Simulation summary

* trigonal Te, substitutional F atom (FTe): r2SCAN+rVV10 shortest F–Te bond length, q = +1 2.00 Å, F off-site displacement, q = +1 1.11 Å, shortest F–Te bond length, q = 0 2.00 Å, F off-site displacement, q = 0 1.08 Å, shortest F–Te bond length, q = -1 2.00 Å, F off-site displacement, q = -1 1.13 Å